DFT results

| Compound | Symmetry | Case | Theory | Remark | Result |
|---|---|---|---|---|---|
| isolated neutral Be–Ag diatomic system | - | lowest electronic state found, relative to the separate atoms | scalar-relativistic r2SCAN | not checked against measurements | pair interaction energy at an interatomic distance of 1.5 Å 2.185 eV; pair interaction energy at an interatomic distance of 1.6 Å 0.752 eV; pair interaction energy at an interatomic distance of 1.8 Å -0.811 eV; pair interaction energy at an interatomic distance of 2 Å -1.399 eV |
| F at the (10-12)[1-210] symmetric tilt grain boundary in hcp Ru | - | one solute atom per 0.69 nm² | DFT-PBEsol | the same calculation in r2SCAN missed its lab check | minimum segregation energy over all sites, relative to a substitutional site in bulk Ru (negative if bound) -1.17 eV |
| cobalt silicide CoSi | P213 | magnesium substitutional on silicon | PBEsol + defect scattering theory | not checked against measurements; only the initial slope, as a whole at.% may add far less; may not be converged with the cell's size | specific residual resistivity (dilute limit) 233 μΩ cm per at.% |
| gaseous GaHI2 | - | name: hydridodiiodogallium | r2SCAN-D4//ωB97X-D3(BJ) | this method's mean absolute error is over its lab check's limit | IE_v 9.19 eV |
| bare Mo(110) | - | C atom (in C5H5; bonded to H and 2 C, and to 2 Mo of the surface; one of 4 alike) of the adsorbed product of the step RuCp2 → Ru(C5H5)* + C5H5*, coverage 0.89 per nm² | r2SCAN on r2SCAN+rVV10 geometries | the product may have lower forms | ground-state QTAIM charge of C -0.29 e; final-state Bader charge of C, including the core-hole charge -1.21 e; number of electrons gained by the adsorbate on core-hole formation from Bader analysis, which overestimates the charge transfer 0.85; peak-to-peak variation of the initial-state carbon 1s shift among like atoms 0.24 eV |
| amorphous multicomponent oxide with In, Ga and Zn cations in a mole ratio of 10:1:1 | - | nearest metal to an H on metal at an O vacancy holding two H (charge +2) | r2SCAN ΔSCF | not checked against measurements; a learned potential made the glass; without the cell's charged background, about 0.2 eV higher per unit of positive charge | average In 3d binding energy shift for 4 sites occupied by In, with respect to the In average in the defect-free film 0.33 eV; lowest In 3d binding energy shift among 4 In sites with respect to the In average in the defect-free film 0.19 eV; In 3d binding energy minus its mean over In atoms in the defect-free film, highest of 4 sites where the atom in question is In 0.64 eV |
| amorphous multicomponent oxide with In, Ga and Zn cations in a mole ratio of 2:1:1 | - | O atom (bonded to 2 In and 1 Ga; 3.41 Å from the defect) at an O vacancy (charge +2; the missing O was bonded to 2 In, 1 Ga and 1 Zn; nearest metals In at 2.1 Å, Zn at 2.4 Å, Ga at 2.4 Å, In at 2.7 Å and In at 3.5 Å) | DFT (r2SCAN) | such values missed their lab check; a learned potential made the glass; the structure isn't a minimum in HSE06 | ¹⁷O C_Q 5.19 MHz; quadrupolar asymmetry parameter η_Q 0.30 |
| SiHF* → SiH* + F* on the Si-terminated (10-11) surface of hexagonal MoSi2 | - | - | optB88-vdW//rev-vdW-DF2 | not checked against measurements | reaction energy with each species adsorbed separately -0.09 eV |
| [Ca(C3H2O4)(H2O)7] in water | - | square antiprismatic, singlet, ligand bound by 1 carboxyl O; ligand, in any protonation state: malonate | ωB97M-V/SMD//B3LYP-D4 with 12 explicit outer waters | - | total IAO charge on the outer water molecules -0.12 e |
| InGaZnO4 | P2/m | Sn on Ga's site next to interstitial F, Ga and Zn ordered in rows, charge +1, spin 1/2, about Cs symmetry, nucleus: F with 2 Zn at 1.95 Å and 1 Sn at 2.07 Å, part of the defect, 2.29 Å from the atom with the most spin | hybrid DFT (HSE06) | - | net unpaired spin inside the atomic Voronoi polyhedron 0.021 electrons; integrated s spin density inside the atomic PAW sphere 0.001 electrons; local p-channel spin population (PAW-sphere projection) 0.019 electrons |
| gaseous SiCl(OMe) | - | name: chloro(methoxo)silicon | PBE0-D3(BJ)//ωB97X-D3(BJ) | not checked against measurements | IE_v 9.62 eV; ionization energy (adiabatic) 8.99 eV; electron affinity E(optimized neutral) − E(optimized anion) 0.55 eV; VDE (anion) 1.01 eV |
| magnesium oxide MgO | Fm-3m | scandium substitutional on magnesium | hybrid DFT (HSE06) | this method missed its lab check on levels | emission bandwidth at 300 K for hole capture by a center of charge 0 0.78 eV |
| interstitial H in a non-crystalline In-Ga-Zn mixed oxide (In:Ga:Zn = 3:1:1 by moles of metal) | - | 168-atom sample no. 4, Fermi level at the conduction band minimum, against ½H2 | DFT (r2SCAN) | a learned potential made the glass; not checked against measurements; the trap may ionise in a larger cell; includes a lasting rearrangement of the glass | minimum formation energy across sites in the -1 charge state (O–H configuration with two electrons trapped nearby) 0.74 eV |
| pseudomorphic Cu/Nb(110) | - | - | DFT-PBEsol | the same calculation in r2SCAN+rVV10 missed its lab check on wetting | energy per atom to add ML 1, referenced to strain-free bulk metal (negative if wetting) -0.05 eV; energy per atom to add ML 2, referenced to strain-free bulk metal 0.22 eV; energy per atom to add ML 3, referenced to strain-free bulk metal 0.36 eV; Δγ = (E_ML/sub − E_sub − N E_bulk)/A -0.10 J/m2; −E_ads per atom for the first monolayer, relative to free atoms (positive = bound) 4.12 eV; E_buried − E_overlayer per film atom, for the first monolayer under the top substrate layer 0.75 eV |
| isolated neutral V–Y diatomic system | - | lowest electronic state found, classical scattering by the repulsive part of the potential, by centre-of-mass energy | scalar-relativistic MP2 | not checked against measurements; less sure, as one determinant describes the pair poorly; far from CCSD(T), as second order isn't enough | momentum-transfer cross section at 100 eV 3.84 Å²; momentum-transfer cross section at 300 eV 2.42 Å²; momentum-transfer cross section at 1000 eV 1.31 Å²; momentum-transfer cross section at 3000 eV 0.650 Å² |
| biaxially strained Cl-covered Si(001)-(2×1), ε = −3.0% | - | reaction SiH4(g) + Cl* → H* + SiH3Cl(g) (exchange with a surface group; the two bonds swap partners) at a surface Si atom, 2.22 nm² cell | r2SCAN+rVV10 | - | R(H-Si) in the transition-state geometry, new bond 1.62 Å; R(Si-Cl) in the transition-state geometry, new bond 2.39 Å; transition-state interatomic distance of the H–Si bond broken in the reaction 1.74 Å; transition-state interatomic distance of the Si–Cl bond broken in the reaction 2.38 Å; lower bound on ν_imag at the transition state 319 cm⁻¹ |